Simulation summary

## gaseous BBr3, name: boron tribromide
ωB97X-D3(BJ) results
net atomic charge of boron in the Hirshfeld scheme: 0.09 e
charge on each bromine atom by Hirshfeld partitioning: -0.03 e